We ran PET-MAD-S 1.6 (machine-learned potential) on Ti2ZrHfN4 [P4mm] and found that its bulk modulus is 226 GPa.